Calculated properties

Q: What does r2SCAN+rVV10 give for nickel thiocyanate (space group C2/m) (remark: the magnetic order is undecided)?
A: The net magnetic moment is 0.29 μB per atom.

Q: What does r²SCAN give for VCr3Ni3 (space group Cm) (remark: the magnetic order is undecided)?
A: The net magnetic moment is 0.07 μB per atom.

Q: What does r²SCAN give for La2CoZn4 (space group P4/nmm)?
A: The net magnetic moment is 0.00 μB per atom.

Task: estimate the r2SCAN+U result for FrFe2Cl7 (space group P21/m).
Answer: net magnetic moment 0.00 μB per atom

Q: What does r2SCAN+rVV10 give for ZrTa2O7 (space group Pnna)?
A: The net magnetic moment is 0.00 μB per atom.

Q: What does r2SCAN+rVV10 give for Sc3Zr3Si2P4S24Cl (space group P1)?
A: The net magnetic moment is 0.00 μB per atom.

Task: estimate the r²SCAN result for TiW2Ni (space group P4/nmm).
Answer: net magnetic moment 0.00 μB per atom

Q: What does r²SCAN give for Ba3Zn2O5 (space group Cmce)?
A: The net magnetic moment is 0.00 μB per atom.

Task: estimate the r²SCAN result for Mn5FeCo4 (space group P4/mmm) (remark: the magnetic order is undecided).
Answer: net magnetic moment 1.82 μB per atom

Task: estimate the r²SCAN result for Fe3Co3Zn2 (space group R-3m).
Answer: net magnetic moment 1.70 μB per atom

Task: estimate the r2SCAN+rVV10 result for MnWSiS6 (space group P1).
Answer: net magnetic moment 0.00 μB per atom

Task: estimate the r²SCAN result for CaIrO3F (space group Pn-3).
Answer: net magnetic moment 0.00 μB per atom

Q: What does r²SCAN give for Ga3N2 (space group Imm2)?
A: The net magnetic moment is 0.00 μB per atom.

Q: What does r²SCAN give for Zn3N2 (space group R-3m)?
A: The net magnetic moment is 0.00 μB per atom.

Task: estimate the r²SCAN result for CuAuGe (space group Pnma).
Answer: net magnetic moment 0.00 μB per atom

Q: What does r2SCAN+rVV10 give for InBS3 (space group R-3)?
A: The net magnetic moment is 0.00 μB per atom.

Q: What does r²SCAN give for Ca5VP4 (space group C2/m)?
A: The net magnetic moment is 0.00 μB per atom.

Q: What does r2SCAN+U give for GeVO3 (space group R-3)?
A: The net magnetic moment is 0.00 μB per atom.

Q: What does r²SCAN give for Fe6Al9Ge (space group P4/nmm)?
A: The net magnetic moment is 0.00 μB per atom.

Task: estimate the r2SCAN+rVV10 result for Ag5AlS4 (space group Cc).
Answer: net magnetic moment 0.00 μB per atom

Q: What does r2SCAN+rVV10 give for HgGaTeSeBr (space group Cm)?
A: The net magnetic moment is 0.00 μB per atom.

Task: estimate the r2SCAN+rVV10 result for NiCoMoS4 (space group I-42d).
Answer: net magnetic moment 0.16 μB per atom

Task: estimate the r²SCAN result for GaHfN (space group Pma2).
Answer: net magnetic moment 0.00 μB per atom

Q: What does r²SCAN give for Ir3V2O10 (space group P42/mnm) (remark: the magnetic order is undecided)?
A: The net magnetic moment is 0.00 μB per atom.